Formula	Space group	Case	Theory	Calculated minimum vertical band gap [eV]
InGa7Se7S	P3m1	+2% uniaxial strain along [11-20], other dimensions held	PBE+D3(BJ)	0.598